Computed values

DFT-PBEsol run on imiterite (HgAg₂S₂), (010) face, thickness t = 3.9 Å finished: surface energy σ = 0.57 J/m^2
DFT-PBEsol run on La2Ir3PdSi4 (P-4m2), neutral La vacancy, 30-atom cell finished: D(E) averaged from about 0.4 eV below to about 0.4 eV above E_F = 0.603 states/eV per atom
PET-OMat-S (machine-learned potential) run on TaIr (Pmma), Mo substituting for Ta (site 2 of 2), 1 in 12 finished: energy of substitution = 0.41 eV
WC run on RbCl₂F(110) surface (No. 123), thickness t = 11.2 Å finished: surface energy σ = 0.11 J/m^2